Calculated properties

At the DD-RSH-CAM level, interstitial Pd in rhombohedral LaAlO3 in R-3c (remark: a lower state may be missing; this method missed its lab check on levels) shows an emission linewidth at room temperature for hole capture by the +1 charge state of 0.79 eV.